Crystal & Case & Theory & Remark & Result \\
\hline
bare W(110) surface & reaction C2F3O* → CF3* + CO* at a full inhibitor layer of CF3COOH (bound by CF3COOH → C2OF3* + O* + ½ H2; 3.4 per nm²), 1.48 nm² cell & RPBE//r2SCAN+rVV10 & r2SCAN+rVV10 missed its lab check on layers' densities and losses & reaction barrier 1.82 eV \\
amorphous SiO2 with 4.1 OH per nm², carrying the product of O-H* + Ru(C6H6)(chd) → O-Ru(C6H6)(chd·H)* & reaction Ru(C6H6)(chd·H)* + H2 → RuH(C6H6)* + chd·H2, 1.45 nm² cell & optB88-vdW//r2SCAN+rVV10 & not checked against measurements; a lower path may exist; one patch of a glass that a learned potential made; the precursor's own reaction is doubtful; the reference surface relaxed to a lower form; the slab has a lower form & energy barrier with respect to the adsorbed state 1.19 eV; ETS − E(separated reactants) 1.08 eV \\
clean Si(001)-2×1 having a lone tin atom in the subsurface position just under the site & reaction SiH3CH3(g) → SiH2CH3* + H* (dissociative adsorption) at the two atoms of one dimer (bare Si and bare Si), 2.36 nm² cell & rev-vdW-DF2//r2SCAN+rVV10 & r2SCAN+rVV10 missed its lab check on barriers & activation energy with respect to the adsorbed reactant 0.38 eV; saddle-point energy relative to the separated reactants -0.17 eV; activation energy for the back reaction 1.92 eV; maximum uphill energy along the reaction pathway, from any state to any later one 0.38 eV \\
Cl-covered Si(001)-2×1, with one Ge atom just under the site & reaction GeH4(g) + Cl* → H* + GeH3Cl(g) (exchange with a surface group; the two bonds swap partners) at a surface Si atom, 2.36 nm² cell & ωB97M-V//r2SCAN+rVV10 with a CCSD(T) cluster correction & not checked against measurements & activation energy with respect to the adsorbed reactant 1.79 eV; saddle-point energy relative to the separated reactants 1.65 eV; Eb,rev referenced to the adsorbed products 1.54 eV; effective energy barrier including the desorption step (largest climb from any state to any later state) 1.79 eV \\
clean m-HfO2(001) & etch step *Hf + *OH + HF(g) → *Hf-F + H2O(g) (HF turning OH into H2O; once the site has reacted with 1 HF), 1.06 nm² cell & RPBE//r2SCAN+rVV10 & not checked against measurements; a lower path may exist; the surface is metastable, as it has a lower form & reaction barrier with respect to the adsorbed reactant 0.57 eV; transition-state energy vs. reactants at infinite separation 0.36 eV; reverse barrier height referenced to the adsorbed products 0.61 eV \\
bare C54-TiSi2(001) & reaction BuPO3H2 → C4H10O3P* + H* (by C-H scission; BuPO3H2 = butylphosphonic acid), 1.57 nm² cell & r2SCAN+rVV10 & this method missed its lab check on barriers; other bonds change too; the slab has a lower form & energy barrier with respect to the adsorbed state 1.33 eV; ETS − E(separated reactants) -1.10 eV \\
pristine (100) surface of TiN & reaction Hf(NMe2)4 → C8H23HfN4* + H* (by C-H scission, on the surface's metal atoms; Hf(NMe2)4 = tetrakis(dimethylamido)hafnium) at a full inhibitor layer of pyridine (bound by pyridine → C5H4N* + ½ H2; 4.5 per nm²), less one molecule per cell,, 1.78 nm² cell & optB88-vdW//r2SCAN+rVV10 & not checked against measurements; a higher saddle may lie on the way; its electronic state is in doubt & energy barrier with respect to the adsorbed state 2.39 eV \\
otherwise H-covered silicon(001)-2×1, strained by +3.0% in-plane & reaction Cl* + H* → HCl(g) (recombinative desorption) at the two atoms of one dimer (Si-Cl and Si-H), 2.51 nm² cell & HSE06-D3(BJ)//r2SCAN+rVV10 with a ωB97M-V cluster correction & r2SCAN+rVV10 missed its lab check on barriers; no saddle was found & activation energy Ea 3.09 eV \\
clean Si(001)-2×1, strained by +3.0% in its plane & reaction C (second layer) + Si (top layer) → C (top layer) + Si (second layer) (direct exchange between the top two layers; the two bonded atoms swap places directly, with no adatom or vacancy to help), 2.51 nm² cell & r2SCAN+rVV10 & not checked against measurements; a bare dimer is flat rather than buckled in some state; a structure isn't fully relaxed; its electronic state is in doubt; on this stretched face a flat dimer may be lower; the path was followed in a higher electronic state; the surface rearranged as it relaxed & activation barrier relative to an intermediate 1.32 eV; reverse reaction barrier measured from an intermediate 1.95 eV \\
bare Ge(100), with buckled dimers (p(2×2)) & reaction SiH3Me → SiH2Me* + H* (SiH3Me = methylsilane), 1.28 nm² cell & optB88-vdW//r2SCAN+rVV10 & r2SCAN+rVV10 missed its lab check on barriers; a lower path may exist & energy barrier with respect to the adsorbed state 0.78 eV; ETS − E(separated reactants) 0.30 eV \\
NH2/NH-terminated amorphous Si3N4 (4.3 NH2/nm², 4.3 NH/nm²) & reaction N-H* + Hf(OtBu)4 → N-Hf(OtBu)3* + tBuOH (Hf(OtBu)4 = tetrakis(tert-butoxo)hafnium) at a full inhibitor layer of acetylacetone (enol) (bound by Hacac + NH2* → C5H7O2* + NH3; 3.4 per nm²), less one molecule per cell,, 1.16 nm² cell & ωB97M-V//r2SCAN+rVV10 & not checked against measurements; a higher saddle may lie on the way; crowded by its periodic images; its edge-sharing tetrahedra may be unusually reactive; one patch of a glass that a learned potential made; the slab has a lower form & energy barrier with respect to the adsorbed state 3.85 eV \\
amorphous TiO2 with 4.1×10¹⁴ OH/cm² & reaction O-H* + HfCp(OMe)3 → O-Hf(C5H5)(OMe)2* + MeOH (HfCp(OMe)3 = (cyclopentadienyl)trimethoxohafnium), 1.46 nm² cell & rev-vdW-DF2//r2SCAN+rVV10 & r2SCAN+rVV10 missed its lab check on barriers; one patch of a glass that a learned potential made & energy barrier with respect to the adsorbed state 0.34 eV; ETS − E(separated reactants) -1.53 eV \\
amorphous Ta2O5 with 4.7×10¹⁴ OH/cm² & reaction C4H12NOSi* + H* → C4H13NOSi at a full inhibitor layer of bis(dimethylamino)dimethylsilane (bound by SiMe2(NMe2)2 + H* → SiC4H12N* + C2H7N; 3.1 per nm²), 1.27 nm² cell & rev-vdW-DF2//r2SCAN+rVV10 & r2SCAN+rVV10 missed its lab check on layers' densities and losses; one patch of a glass that a learned potential made; the slab has a lower form & reaction barrier 0.58 eV; reaction energy with products adsorbed 0.57 eV; E_rxn, separated final state 1.91 eV; reaction energy for desorption of the gaseous product 1.34 eV \\
hydroxylated monoclinic ZrO2(-111) facet bearing 4.5 bridging OH groups per square nanometer & reaction O-H* + Ru(PhEt)(Et-chd) → O-Ru(Et-chd)(PhEt·H)* (Ru(PhEt)(Et-chd) = (1-ethyl-1,4-cyclohexadiene)(ethylbenzene)ruthenium), 1.33 nm² cell & r2SCAN+rVV10 & this method missed its lab check on barriers; a higher saddle may lie on the way; a lower path may exist & energy barrier with respect to the adsorbed state 2.21 eV; ETS − E(separated reactants) 1.08 eV \\
α-phase Al2O3(0001) surface after hydroxylation, with an areal density of bridging OH of 15.3 nm⁻² & reaction O-AlMe(OiPr)* → O-AlHMe* + Me2C=O (β-hydride elimination; following O-H* + AlMe2(OiPr) → O-AlMe(OiPr)* + CH4; the grafted Al is bonded to one O and one OH of the surface), 1.37 nm² cell & rev-vdW-DF2//r2SCAN+rVV10 & not checked against measurements; a lower path may exist & activation energy Ea 2.23 eV; Eb,rev referenced to the adsorbed products 0.48 eV; effective energy barrier including the desorption step (largest climb from any state to any later state) 2.35 eV \\
clean Si(001)-2×1 having a lone gallium atom in the subsurface position just under the site & reaction SiH2Cl2(g) → SiHCl2* + H* (dissociative adsorption) at the two atoms of one dimer (bare Si and bare Si), 2.36 nm² cell & rev-vdW-DF2//r2SCAN+rVV10 & r2SCAN+rVV10 missed its lab check on barriers & activation energy with respect to the adsorbed reactant 0.21 eV; saddle-point energy relative to the separated reactants -0.11 eV; activation energy for the back reaction 2.12 eV; maximum uphill energy along the reaction pathway, from any state to any later one 0.21 eV \\